DFT-PBE run on iron (Fe), thin film exposing the (001) face, thickness: approx. 10 Å finished: work function φ = 3.88 eV
PET-OMAD-S (machine-learned potential) run on TaV4 (C2/m) (remark: without LO-TO splitting) finished: highest phonon wavenumber at q = 0 (without LO–TO splitting) = 234 cm^-1
SevenNet-l3i5 (machine-learned potential) run on Au5 Cu3 (No. 139), neutral nitrogen interstitial, gold-rich, 32 atoms/cell finished: formation enthalpy = 2.43 eV
HSE06@PBE run on Al2 Ga1 Sb3 (No. 44), (010) face, 13.2 Å thick film finished: calculated E_gap = 1.09 eV
MACE-MPA-0 (machine-learned potential) run on wurtzite magnesium telluride, (112̄0) face, 16.0 Å thick film finished: specific surface energy = 0.29 J/m2
DFT-PBEsol run on Cu2 In2 S3 Se1 (No. 5) finished: unit cell dimension a = 12.47 Å, unit cell dimension b = 5.552 Å, c-axis lattice parameter = 5.547 Å
r2SCANh run on layered lithium cobalt oxide finished: calculated largest energy gap near the Fermi level = 3.390 eV, calculated energy gap between occupied and unoccupied states = 3.390 eV
DFT-PBE run on Cd1 Mg1 S1 Se1 (No. 160), (112̄0) face, 6.3 Å thick film finished: valence band maximum below the vacuum level = 6.00 eV